DFT results

## splitting of surface-bound N2H4 into 2 surface-bound NH2 fragments on the (110) face of molybdenum already carrying 2.7 N(CH3)2 per square nanometer, 1.12 nm² surface supercell
r2SCAN+rVV10//rev-vdW-DF2 results
remark: the same calculation in rev-vdW-DF2 missed its lab check on clean surfaces' barriers; any barrier to entering the layer is left out
transition-state energy relative to the gas-phase reactant: -1.20 eV

## the reaction Ir(MeCp)(cod)* → Ir(cod)* + (MeCp)* on Ir(111) precovered with 5.6 CO per nm², 1.61 nm² cell, cod: 1,5-cyclooctadiene
RPBE//rev-vdW-DF2 results
remark: DFT didn't follow the whole path
transition-state energy relative to the gas-phase reactant: 2.82 eV

## HCOOH* → COOH* + H* on Ru(0001) already carrying 2.9 × 10¹⁴ PF3/cm², 1.02 nm² surface supercell
optB88-vdW//rev-vdW-DF2 results
remark: the same calculation in rev-vdW-DF2 missed its lab check on clean surfaces' barriers; any barrier to entering the layer is left out
transition-state energy relative to the gas-phase reactant: -0.54 eV

## reaction Rh(cod)(Cp)* → Rh(cyclo[CCHCHCHCH])(cod)* + H* on Rh(211) precovered with 1.1 (Cp) per nm², 1.78 nm² cell, cod: 1,5-cyclooctadiene
r2SCAN+rVV10//rev-vdW-DF2 results
remark: the same calculation in rev-vdW-DF2 missed its lab check on clean surfaces' barriers; the slab's lower magnetic state isn't used
transition-state energy relative to the gas-phase reactant: -2.90 eV
coverage-induced shift of the transition-state energy from its clean-surface value, both relative to the gas phase: 0.48 eV